DFT results

Within r2SCAN meta-GGA, Y2Sc3Ru2 (C2/m) is found to have a 4d-projected electron count per Y site in the occupied bands of 2.0, a centre of gravity of the occupied Y 4d states with respect to the Fermi energy of -1.76 eV, a 3d-projected electron count per Sc site in the occupied bands of 1.7, a centre of gravity of the occupied Sc 3d states with respect to the Fermi energy of -1.75 eV, a 4d-projected electron count per Ru site in the occupied bands of 7.6 and a centre of gravity of the occupied Ru 4d states with respect to the Fermi energy of -2.17 eV. Within r2SCAN+rVV10, monoclinic C18H24Br4I2S8 (C2/m) is found to have a 2p-projected electron count per C site in the occupied bands of 3.2, a 1s-projected electron count per H site in the occupied bands of 0.7, a hydrogen 1s band centre (filled states only, valence band top at zero) of -5.26 eV, a 3p-projected electron count per S site in the occupied bands of 3.8, a 5p-projected electron count per I site in the occupied bands of 4.9 and an iodine 5p band centre (filled states only, valence band top at zero) of -2.10 eV.